DFT results

Task: estimate the r2SCAN + T-matrix and Boltzmann transport result for a vanadium substitutional on gallium in rhombohedral ZnInGaO4 (R3m, no. 160) (ordered cell, q = +2, no phonon-electron scattering, isotropic average) (remark: this method missed its lab check on dopants that give free carriers; the defect's scattering is probably a little low; the real, disordered material conducts heat much less well).
Answer: concentration of defects at which the phonon thermal conductivity at room temperature falls by 10% 1.2e+20 per cm³